trigonal Ga₃N₂P in No. 156, Si replacing Ga (Si_Ga) (site 3 of 6), 1 in 18
functional: GGA-PBEsol
density of states within about 0.4 eV of the Fermi energy: 0.112 states/eV per atom

rhombohedral NaLiNb₂O₆ in No. 146
functional: r²SCAN
incompressibility: 87 GPa

orthorhombic TiSiO₄ in No. 31, (100) face, 4.2 Å film
functional: GGA-PBE
remark: doubtful: it includes the strain energy of another functional's geometry
surface energy per unit area: 1.77 J/m²

rhombohedral ScInF₆ in No. 148
functional: GGA-PBEsol
a: 5.632 angstrom
c-axis length: 14.14 angstrom
density: 3.510 g/cm³
average nearest-neighbor distance: 2.017 angstrom
minimum interatomic distance: 2.009 angstrom

tetragonal TiNbO₄ in No. 113
functional: GGA-PBE
remark: doubtful: it includes the strain energy of another functional's geometry
E_form: -2.78 eV per atom

TiAs in P63/mmc, (11-20) surface, 9.1 Å film
functional: PW91
remark: doubtful: it includes the strain energy of another functional's geometry
surface energy per unit area: 1.40 J/m²

hexagonal ZrTi₂ in No. 191, (101̄0) face, 4.0 Å film
functional: GGA-PBE
density of states within about 0.2 eV of the Fermi energy: 2.549 states/eV per atom

monoclinic Na₂ZnGeO₄ in No. 12, (010) face, 4.5 Å film
functional: GGA-PBE
average nearest-neighbor distance: 1.957 angstrom
z_max − z_min of the slab's atomic positions: 3.769 angstrom
minimum interatomic distance: 1.724 angstrom

monoclinic ZrTa₂C₃ in No. 12, Sc replacing Zr (Sc_Zr), 25% Sc
functional: revPBE
density of states within about 0.4 eV of the Fermi energy: 0.269 states/eV per atom

orthorhombic NiGe in Pnma
functional: LDA
E_form: -0.31 eV per atom

InAlO3 in R32, Zn substituting for In, 1 in 8
functional: GGA-PBE
substitutional energy: 1.76 eV

tetragonal SnSiO₄ in No. 113, (100) face, 4.5 Å film
functional: LDA
remark: doubtful: it includes the strain energy of another functional's geometry
surface energy per unit area: 0.94 J/m²

Mg3Cd2O5 in Immm, (010) surface, 8.9 Å film
functional: HSE06@PBE
calculated smallest direct gap: 3.139 eV

monoclinic Be₂Br₃Cl in No. 8
functional: PET-OMAD-S+D3(BJ) (machine-learned potential)
E_form: -1.29 eV per atom

Sc3BiS2Se2Te2, sheet
functional: LDA
remark: doubtful
direction-averaged hole mass m_h (harmonic mean): 0.260 m0

Al5P2As3 in R3m, (11-20) surface, 5.9 Å film
functional: HSE06
calculated smallest direct gap: 1.025 eV

Cd2Zn2Se2TeS in P3m1
functional: GGA-PBEsol
a: 4.165 angstrom
c-axis length: 13.74 angstrom

orthorhombic Ta₂O₅ in No. 65, neutral H interstitial (Hᵢ), 28-atom cell
functional: GGA-PBE
calculated largest energy gap near the Fermi level: 2.344 eV
calculated energy separation between the highest filled and lowest empty states: 0.000 eV
experimental value: Ta2O5 (phase not stated): band gap = 4.0 eV (n-type)

orthorhombic TiTaAl₆ in No. 65
functional: r²SCAN
density of states within about 0.4 eV of the Fermi energy: 0.294 states/eV per atom

tetragonal KLaTi₂O₆ in No. 121, (100) face, 5.5 Å film
functional: GGA-PBE
conduction band minimum below the vacuum level: 1.96 eV

tetragonal WMoN in No. 109, (110) face, 4.5 Å film
functional: WC
calculated band gap: 0.00 eV

orthorhombic BaO₂ in No. 62, neutral O vacancy (V_O) (site 2 of 2), 24-atom cell
functional: GGA-PBE
calculated largest energy gap near the Fermi level: 3.272 eV
calculated energy separation between the highest filled and lowest empty states: 3.272 eV

tetragonal In₃P₂Sb in No. 119, neutral P vacancy (V_P), 30-atom cell, from the pure elements
functional: GGA-PBEsol
defect formation enthalpy ΔH_f: 2.25 eV

trigonal HfSeTe in No. 156, two-dimensional crystal, 1 layer
functional: r²SCAN
calculated band gap: 0.00 eV

Hf₃SnSe₂S₆, two-dimensional crystal
functional: GGA-PBEsol
ionization energy: 6.21 eV

orthorhombic PtPdGe₂ in No. 31, (010) face, 11.4 Å film
functional: PET-MAD-S 1.6 (machine-learned potential)
surface energy per unit area: 1.38 J/m²

SnGe10Si in Pm, neutral Ge vacancy (site 7 of 10), 24-atom cell
functional: PBEsol+D3(BJ)
density of states within about 0.4 eV of the Fermi energy: 0.195 states/eV per atom

trigonal PbSn₂SSe₂ in No. 164, (101̄0) face, 3.6 Å film
functional: HSE06
calculated band gap: 0.70 eV

trigonal AlGaAs₂ in No. 156, (112̄0) face, 4.0 Å film
functional: HSE06@PBE
calculated smallest direct gap: 2.614 eV

orthorhombic SnGe in No. 44, P replacing Ge (P_Ge) (site 3 of 5), 1 in 15
functional: LDA
substitutional energy: 0.34 eV

hexagonal Au₂AgSn in No. 187, (112̄0) face, 8.4 Å film
functional: rev-vdW-DF2
density of states within about 0.2 eV of the Fermi energy: 0.256 states/eV per atom

trigonal Mg₈S₇Se in No. 156, neutral S vacancy (V_S) (site 1 of 7), 48-atom cell, from the pure elements
functional: PET-OMat-S (machine-learned potential)
defect formation enthalpy ΔH_f: 4.27 eV